DFT results

RuSc$_{6}$Ge$_{2}$ [P-62m, No. 189] | PET-MAD-S 1.6 (machine-learned potential) | volume per atom: 20.4 Å^3/atom
La5Ru3Ga2 [I213], neutral Ru-on-La antisite (4-fold site), 40-atom cell | r2SCAN | average outward displacement of the defect's nearest neighbors: -0.389 Å | maximum host-atom displacement: 0.765 Å
ruthenium trioxide [P6$_{3}$22, No. 182], point defect S$_\text{O}$, sublattice concentration 1/18 | r2SCAN | D(E) averaged from about 0.4 eV below to about 0.4 eV above E$_{F}$: 0.484 states/eV per atom
zinc oxide [R3m, No. 160] | DSH | theoretical largest E$_{g}$ near the Fermi energy: 3.622 eV | theoretical E$_{LUMO}$ − E$_{HOMO}$: 3.622 eV; vs expt.: ZnO (phase not stated): band gap 3.4 eV (bulk, experimental value)
Ni$_{2}$Fe [P-3m1, No. 164], point defect Mn$_\text{Ni}$, sublattice concentration 1/18 | PBEsol+DMFT | largest local d moment surviving at long times in the paramagnet: 3.153 μB | maximum instantaneous local moment of a d shell: 3.410 μB
CuNaClI [P3m1, No. 156], neutral point defect Na$_\text{i}$, 36 atoms per supercell, pure elements as reference | N12 (remark: doubtful: it includes the strain energy of another functional's geometry) | ΔE$_{f}$: 0.76 eV
Cu$_{4}$Ag$_{5}$ [Fmm2, No. 42], (0 1 0) facet, 5.9 Å slab | PBEsol | D(E) averaged from about 0.2 eV below to about 0.2 eV above E$_{F}$: 0.357 states/eV per atom
B2 PdMn, point defect Nb$_\text{Pd}$, sublattice concentration 1/16 | PBEsol | energy of substitution: 1.42 eV
Fe$_{4}$TaHf$_{5}$ [P4/mmm, No. 123], (1 1 0) facet, 6.6 Å slab | PBEsol | electron work function: 4.29 eV
Sn$_{2}$Si$_{7}$C$_{3}$ [Cm, No. 8] | r2SCAN-L | D(E) averaged from about 0.4 eV below to about 0.4 eV above E$_{F}$: 0.160 states/eV per atom
CdBa$_{2}$Se$_{2}$F$_{2}$ [P-4m2, No. 115], point defect S$_\text{F}$ (site 1 of 2), sublattice concentration 1/8 | PBEsol | theoretical largest E$_{g}$ near the Fermi energy: 1.648 eV | theoretical E$_{LUMO}$ − E$_{HOMO}$: 0.000 eV
LaYO2Te [I4mm] | PBEsol | volume per atom: 20.1 Å^3/atom
Ba3TcO6 [C2/m], (010) surface, 9.0 Å film | PBEsol | surface energy: 0.77 J/m^2
Cu4Zn4Al [I4/mmm] | LDA (remark: doubtful: it includes the strain energy of another functional's geometry) | E$_{f}$: -0.07 eV per atom
ordered PtS$_{1.25}$Te$_{0.75}$ [Pm, No. 6], neutral point defect V$_\text{Pt}$ (site 1 of 4), 24 atoms per supercell | r2SCAN-L | D(E) averaged from about 0.4 eV below to about 0.4 eV above E$_{F}$: 0.365 states/eV per atom
InCu$_{2}$LaO$_{4}$ [P-3m1, No. 164], (11-20) facet, 7.2 Å slab | HSE12s+SOC | theoretical minimum direct band gap: 2.078 eV
SnZnYb [P6$_{3}$mc, No. 186] | optPBE-vdW (remark: doubtful) | D(E) averaged from about 0.2 eV below to about 0.2 eV above E$_{F}$: 0.134 states/eV per atom
Y$_{2}$SbTe [P4/mmm, No. 123], (1 1 0) facet, 9.2 Å slab | r2SCAN | surface energy: 0.51 J/m^2
CuPt$_{5}$ [C2/m, No. 12], (1 0 0) facet, 5.8 Å slab | HSE06 (remark: doubtful) | D(E) averaged from about 0.2 eV below to about 0.2 eV above E$_{F}$: 0.658 states/eV per atom
Sc4ZrRu5 [P4/mmm], (110) surface, 9.0 Å film | LDA | theoretical energy band gap: 0.00 eV
YbPd2 [Fd-3m] | optB88-vdW | D(E) averaged from about 0.4 eV below to about 0.4 eV above E$_{F}$: 0.516 states/eV per atom
PtTaSSe$_{3}$ [P3m1, No. 156], neutral point defect V$_\text{Se}$ (site 3 of 3), 24 atoms per supercell | rVV10 | D(E) averaged from about 0.4 eV below to about 0.4 eV above E$_{F}$: 0.464 states/eV per atom
Ta$_{2}$Ba$_{3}$O$_{8}$ [R-3m, No. 166], point defect Ti$_\text{Ta}$, sublattice concentration 1/4 | r2SCAN | theoretical largest E$_{g}$ near the Fermi energy: 5.037 eV | theoretical E$_{LUMO}$ − E$_{HOMO}$: 0.000 eV
kesterite CZTSe | sX-LDA | theoretical largest E$_{g}$ near the Fermi energy: 0.888 eV | theoretical E$_{LUMO}$ − E$_{HOMO}$: 0.888 eV; vs expt.: band gap 1.0 eV (kesterite, approximate value)
Zr$_{4}$SiC$_{2}$P [P-6m2, No. 187], (11-20) facet, 6.7 Å slab | PET-OMat-S (machine-learned potential) | surface energy: 1.75 J/m^2
Ti5Al2N3 [R-3m], neutral Al-on-N antisite (site 1 of 2), 40-atom cell | r2SCAN | average outward displacement of the defect's nearest neighbors: 0.217 Å | maximum host-atom displacement: 0.217 Å
Ni$_{2}$Ti$_{13}$ [P-1, No. 2] | r2SCAN | a: 5.369 Å | lattice parameter b: 7.058 Å | c: 7.111 Å | mass density: 5.063 g/cm^3 | average nearest-neighbour interatomic distance: 2.576 Å | minimum nearest-neighbour distance: 2.452 Å
yttrium bromide [R-3, No. 148], 2D sheet, 2L | r2SCAN+D3(BJ) | ionization potential: 7.87 eV
SnMg$_{3}$SrN$_{4}$ [Cm, No. 8], neutral point defect V$_\text{Mg}$ (site 3 of 3), 27 atoms per supercell | PBEsol | total magnetization of the cell: 2 μB | largest single-site spin moment (m$_{max}$): 0.410 μB
perovskite rubidium copper trifluoride [I4/mcm, No. 140], (1 0 0) facet, 8.8 Å slab | HSE06 | D(E) averaged from about 0.2 eV below to about 0.2 eV above E$_{F}$: 0.164 states/eV per atom
ordered In$_{0.875}$Ga$_{0.125}$P$_{0.75}$As$_{0.25}$ [Pm, No. 6], neutral point defect V$_\text{In}$ (site 7 of 7), 32 atoms per supercell, pure elements as reference | PBEsol | ΔE$_{f}$: 3.46 eV
Ga$_{2}$Ni$_{2}$ScLa [P-3m1, No. 164], (11-20) facet, 8.5 Å slab | r2SCAN | surface energy: 1.47 J/m^2